Calculated properties

| crystal | case | theory | remark | areal density of contacts between nitrogen in the film and molybdenum in the electrode [per nm²] | d_min(N_film–Mo_electrode) [Å] | average N–Mo contact length (N in the film, Mo in the electrode) [Å] | areal density of contacts between aluminum in the film and molybdenum in the electrode [per nm²] | d_min(Al_film–Mo_electrode) [Å] | average Al–Mo contact length (Al in the film, Mo in the electrode) [Å] |
|---|---|---|---|---|---|---|---|---|---|
| wurtzite Al0.67Sc0.33N(0001) capacitor with short-circuited Mo(110) electrodes | 10 cation planes thick, ordered alloy with zigzag chains of the rarer cation, bcc Mo strained to fit the film, abrupt single-domain model, at the interface that the polarization points toward | r2SCAN+rVV10 | not checked against measurements | 1.2 | 2.65 | 2.65 | 15.7 | 2.75 | 2.94 |